Calculated properties

## NaCaMnO4 (Pnma), ion: H, by: interstitial, directions: 3
r2SCAN+U (on a learned potential's structures, which DFT didn't relax again where its forces were small, with any size correction from that potential's own relaxations) results
activation barrier for interstitial hydrogen migration in three dimensions: 0.511 eV

## clinopyroxene ZnSiO3 (C2/c, #15)
r2SCAN (on a learned potential's structures, which DFT didn't relax again where its forces were small, with any size correction from that potential's own relaxations) results
remark: here with no correction for the supercell's size
activation barrier for interstitial hydrogen migration in three dimensions: 0.922 eV

## monoclinic Ta3PrO9 (P21/m, #11)
r2SCAN (on a learned potential's structures, which DFT didn't relax again where its forces were small, with any size correction from that potential's own relaxations) results
activation barrier for interstitial hydrogen migration in three dimensions: 1.986 eV

## YAlO3 (Pnma)
r2SCAN (on a learned potential's structures, which DFT didn't relax again where its forces were small, with any size correction from that potential's own relaxations) results
activation barrier for interstitial hydrogen migration in three dimensions: 0.596 eV

## monoclinic MoGd2O6, ion: H, by: interstitial, directions: 3
r2SCAN+U (on a learned potential's structures, which DFT didn't relax again where its forces were small, with any size correction from that potential's own relaxations) results
activation barrier for interstitial hydrogen migration in three dimensions: 1.02 eV

## orthorhombic BaGe2O5 (Cmce, #64)
r2SCAN (on a learned potential's structures, which DFT didn't relax again where its forces were small, with any size correction from that potential's own relaxations) results
activation barrier for interstitial hydrogen migration in three dimensions: 1.451 eV

## orthorhombic GaHo3O6 (Cmc21, #36)
r2SCAN (on a learned potential's structures, which DFT didn't relax again where its forces were small, with any size correction from that potential's own relaxations) results
activation barrier for interstitial hydrogen migration in three dimensions: 0.711 eV